Calculated properties

ZnTe0.244S0.756 (F-43m), random alloy by r2SCAN+rVV10 → mean separation between nearest-neighbor zinc and tellurium atoms 2.58 angstrom, mean separation between nearest-neighbor zinc and sulfur atoms 2.35 angstrom
LuV0.25P0.75O4 (I41/amd, No. 141), random solid solution by r2SCAN → mean separation between nearest-neighbor vanadium and oxygen atoms 1.70 angstrom, mean separation between nearest-neighbor phosphorus and oxygen atoms 1.54 angstrom
Cu2ZrIn0.75Al0.25 (Fm-3m, No. 225), random solid solution by r2SCAN → mean separation between nearest-neighbor copper and indium atoms 2.78 angstrom, mean separation between nearest-neighbor copper and aluminum atoms 2.66 angstrom
Ni2Ge0.5Fe0.5O4 (Fd-3m, No. 227), random solid solution by r2SCAN+U → mean separation between nearest-neighbor germanium and oxygen atoms 1.78 angstrom, mean separation between nearest-neighbor iron and oxygen atoms 1.91 angstrom
Sr4Ir0.75Rh0.25O6 (R-3c, No. 167), random solid solution by r2SCAN → mean separation between nearest-neighbor iridium and oxygen atoms 2.04 angstrom, mean separation between nearest-neighbor rhodium and oxygen atoms 2.10 angstrom
Cu0.733Pd0.267RhO2 (R-3m, No. 166), random solid solution by r2SCAN → mean separation between nearest-neighbor copper and oxygen atoms 1.85 angstrom, mean separation between nearest-neighbor palladium and oxygen atoms 1.97 angstrom
Sb2S1.875Se1.125 (Pnma, No. 62), random solid solution by r2SCAN+rVV10 → mean separation between nearest-neighbor antimony and sulfur atoms 2.58 angstrom, mean separation between nearest-neighbor antimony and selenium atoms 2.70 angstrom
Sr0.917Ca0.083Ta2O6 (Pnma, No. 62), random solid solution by r2SCAN → mean separation between nearest-neighbor strontium and oxygen atoms 2.60 angstrom, mean separation between nearest-neighbor calcium and oxygen atoms 2.54 angstrom
ZrGe0.1Si0.9O4 (I41/a), random alloy by r2SCAN → mean separation between nearest-neighbor germanium and oxygen atoms 1.76 angstrom, mean separation between nearest-neighbor silicon and oxygen atoms 1.65 angstrom
ZnSn(Sb0.625P0.375)2 (I-42d, No. 122), random solid solution by r2SCAN+rVV10 → mean separation between nearest-neighbor zinc and antimony atoms 2.62 angstrom, mean separation between nearest-neighbor zinc and phosphorus atoms 2.41 angstrom, mean separation between nearest-neighbor tin and antimony atoms 2.79 angstrom, mean separation between nearest-neighbor tin and phosphorus atoms 2.57 angstrom
Hf0.5Zr0.5O2 (Pbca, No. 61), random solid solution by r2SCAN → mean separation between nearest-neighbor hafnium and oxygen atoms 2.15 angstrom, mean separation between nearest-neighbor zirconium and oxygen atoms 2.16 angstrom
(Ga0.896Al0.104)2O3 (R-3c, No. 167), random solid solution by r2SCAN → mean separation between nearest-neighbor gallium and oxygen atoms 2.00 angstrom, mean separation between nearest-neighbor aluminum and oxygen atoms 1.94 angstrom
BaMo0.2Zr0.8(PO4)2 (C2/m), random alloy by r2SCAN+U → mean separation between nearest-neighbor molybdenum and oxygen atoms 2.03 angstrom, mean separation between nearest-neighbor zirconium and oxygen atoms 2.08 angstrom
La0.9Y0.1NbO4 (C2/c, No. 15), random solid solution by r2SCAN → mean separation between nearest-neighbor lanthanum and oxygen atoms 2.50 angstrom, mean separation between nearest-neighbor yttrium and oxygen atoms 2.40 angstrom
Nb1.5Ti0.5AlC (P63/mmc), random alloy by r2SCAN → mean separation between nearest-neighbor niobium and carbon atoms 2.18 angstrom, mean separation between nearest-neighbor titanium and carbon atoms 2.13 angstrom
Fe0.25Zr0.75Pt3 (Pm-3m), random alloy by r2SCAN → mean separation between nearest-neighbor iron and platinum atoms 2.80 angstrom, mean separation between nearest-neighbor zirconium and platinum atoms 2.83 angstrom